First-principles data

- WSeS, 2D sheet: LAK (remark: doubtful) VBM depth below vacuum 5.21 eV
- c-BN, (110) facet, 12.8 Å film: r²SCAN VBM depth below vacuum 6.93 eV
- InGaSe2 in Cm, sheet, 1 layer: r²SCAN+rVV10 VBM depth below vacuum 6.25 eV
- InS, 2D sheet: SCAN VBM depth below vacuum 6.69 eV